Calculated properties

Task: estimate the r2SCAN+rVV10 result for ferroelectric t-PbTiO3(001) (P4mm) between (001)-oriented platinum plates with no voltage across them (17 cation planes thick, ending in TiO2, fcc Pt strained to fit the film, abrupt single-domain model, with Hf in place of all the outermost cations at its top interface, polarized away from the top interface, at the interface that the polarization points toward) (remark: not checked against measurements).
Answer: areal density of contacts from the film's Ti to the electrode's Pt 26.6 per nm², shortest length of contacts from the film's Ti to the electrode's Pt 2.83 Å and mean length of contacts from the film's Ti to the electrode's Pt 2.83 Å